DFT results

At the r²SCAN level, the 14 Zn atoms in In-Ga-Zn oxide (amorphous, 3:1:1 metal atomic ratio) (pristine, quenched model 7) (remark: such values missed their lab check; a learned potential made the glass) shows an all-site mean magnitude of C_Q (eQV_zz/h) for ⁶⁷Zn of 22.4 MHz, a mean absolute ⁶⁷Zn C_Q of the 11 ZnO4 sites of 22.3 MHz and a mean absolute ⁶⁷Zn C_Q of the 3 ZnO5 sites of 22.6 MHz.